PBE0 run on monoclinic fluorine peroxide (O₂F₂) (space group #5) finished: volume = 20.2 Å³/atom
r2SCAN meta-GGA run on rhombohedral Li₂Ca₂Cu₃Zn₁₂ (space group #166) finished: bulk modulus B0 = 79 GPa
r²SCAN+rVV10 run on rhombohedral ordered PtSn₀.₅Si₀.₅Se (space group #146) finished: total magnetic moment per atom = 0.00 μB/atom
optB86b-vdW run on rhombohedral ScHf₂B₂N₂ (space group #166) finished: E_f = -1.63 eV atom⁻¹
r²SCAN+rVV10 run on Ca5Sb2Te2 (space group Cmce) finished: density = 4.15 g cm⁻³, energy above the convex hull of competing phases = 33 meV per atom, cohesion energy = 3.92 eV atom⁻¹
r²SCAN, from the optical spectrum run on CsCl-type TiFe, wavelength: 633, thickness: 10 finished: intraband plasma energy ħω_p = 3.70 eV
a calculation of effective masses (r²SCAN on HSE06's structure, without spin-orbit coupling) run on Li2ZnGa2O5 (space group Cm) finished: DOS effective mass of electrons mde = 0.42 m₀, hole DOS mass = 4.83 m₀, average hole effective mass = 3.25 m₀, smallest vertical gap to the next band up among states near the conduction band edge = 1.35 eV, electron effective mass in the lightest direction = 0.35 m₀, electron effective mass in the heaviest direction = 0.63 m₀
r2SCAN meta-GGA run on Zr3CuO (space group Cmcm), (131) surface finished: surface energy γ = 1.82 J/m^2
HSE06 hybrid DFT run on tetragonal Ta₉VO₂₅ (space group #82) finished: E_f = -2.91 eV atom⁻¹
r2SCAN meta-GGA run on Bi2InO5 (space group Pnma) finished: total magnetic moment per atom = 0.00 μB/atom
Eliashberg theory (on r²SCAN's linear response, with PBEsol's spin-orbit correction) run on hexagonal La₃ThSi₈ (space group #191) finished: intrinsic coherence length ξ0 (r²SCAN, SOC-corrected where applicable) = 27 nm, r2SCAN λ⟨ω²⟩ with spin-orbit correction where applied = 655 meV², logarithmic average phonon frequency ω_log in r2SCAN, including any spin-orbit correction = 17.0 meV
r2SCAN meta-GGA run on tetragonal MnFeNi₆ (space group #139) finished: total magnetic moment per atom = 1.36 μB/atom
r2SCAN meta-GGA run on MnP-type WP (space group Pnma) finished: shear modulus = 129 GPa, Young's modulus E = 326 GPa
r2SCAN meta-GGA run on orthorhombic metaboric acid (HBO₂) (space group #33) finished: density = 2.65 g cm⁻³, energy above the convex hull of competing phases = 62 meV per atom, cohesion energy = 5.50 eV atom⁻¹; vs measured: HBO2 (cubic, P-43n): density 2.487 g/cm³ (single crystal)
DFT-LDA run on monoclinic BaMgZnGa₂N₄ (space group #10) finished: density = 6.15 g cm⁻³, energy above the convex hull of competing phases = 28 meV per atom
r2SCAN meta-GGA run on tetragonal MnNi₈ (space group #139) finished: shear modulus = 103 GPa, Young's modulus E = 265 GPa
r2SCAN meta-GGA run on tetragonal MgCdZnAs₂ (110) (space group #142) finished: surface energy γ = 0.57 J/m^2
phonons at Γ and the response to a field (r²SCAN+rVV10) run on CdAsP (space group I212121), temperature: 600, bands: hse06, carriers: holes, doping: 19 finished: AMSET input static dielectric constant ε0 = 15.4, effective POP energy = 16 meV
r2SCAN meta-GGA run on orthorhombic HoBeB₄ (space group #65) finished: intrinsic resistivity at 300 K = 11.8 μΩ-cm
r2SCAN meta-GGA run on tetragonal ZnSnTeO₆ (space group #102) finished: volume = 11.4 Å³/atom
r2SCAN meta-GGA run on trigonal BaMgO₂ (space group #152) finished: low-frequency dielectric constant = 12.2
r²SCAN with the coupling to phonons run on tetragonal Li₂Pd₂H₅ (space group #123), spin-orbit: if heavy finished: Sommerfeld constant from r2SCAN with any spin-orbit coupling correction included = 3.38 mJ/(mol K²)
the Bethe-Salpeter equation (on r²SCAN's bands, from G0W0's gap) run on olivine-type Mg₂GeS₄, gap: G0W0 finished: calculated optical gap (first bright exciton, based on the G₀W₀ band gap) = 4.23 eV
r²SCAN+rVV10 run on orthorhombic nitryl fluoride (NO₂F) (space group #41) finished: E_f = -0.51 eV atom⁻¹